First-principles data

r2SCAN+rVV10 gives Ba₅Sb₃ (No. 193) an electron mass (in the ab plane) of 1.6 m_e and an electron mass (along c) of 0.13 m_e.
r2SCAN+rVV10 gives molybdic oxide (No. 63) an electron mass (along a) of 0.17 m_e and an electron mass (along c) of 0.21 m_e.
r2SCAN meta-GGA predicts that Li₂AsHS₄ (No. 31) has an electron mass (along c) of 0.61 m_e, an electron mass (along a) of 0.81 m_e and an electron mass (along b) of 2.1 m_e.
r2SCAN+U+rVV10 predicts that Mn₂TlK₃Br₈ (No. 164) has an electron mass (in the ab plane) of 2.1 m_e and an electron mass (along c) of 5.9 m_e.
r2SCAN+rVV10 gives Au₂Se₃O₁₀ (No. 36) an electron mass (along b) of 0.23 m_e, an electron mass (along a) of 1.2 m_e and an electron mass (along c) of 2.4 m_e.
r2SCAN+rVV10 gives C₁₀H₈F₂O₂ (No. 1) an electron mass (at 24° from a) of 2.1 m_e, an electron mass (at 24° from [1−11]) of 3.5 m_e and an electron mass (at 18° from [1−1−1]) of 8.7 m_e.
r2SCAN+rVV10 predicts that GeBi₂Po₄ (No. 166) has an electron mass (in the ab plane) of 0.081 m_e and an electron mass (along c) of 0.17 m_e.
r2SCAN+U gives VLiSi₂O₆ (No. 14) an electron mass (along b) of 33 m_e and an electron mass (at 7° from [101]) of 40 m_e.
r2SCAN+rVV10 predicts that HgCs₂S₂ (No. 55) has an electron mass (along a) of 0.43 m_e, an electron mass (along c) of 0.89 m_e and an electron mass (along b) of 1.3 m_e.
r2SCAN+rVV10 predicts that Rb2K2HgAs2 (R-3m) has an electron mass (in the ab plane) of 0.32 m_e and an electron mass (along c) of 0.22 m_e.
r2SCAN+rVV10 predicts that ThAuRbTe₃ (No. 63) has an electron mass (along a) of 0.54 m_e, an electron mass (along c) of 2.2 m_e and an electron mass (along b) of 2.2 m_e.
r2SCAN meta-GGA predicts that Mg₂KCs₂H₇ (No. 139) has an electron mass (in the ab plane) of 0.72 m_e and an electron mass (along c) of 5.7 m_e.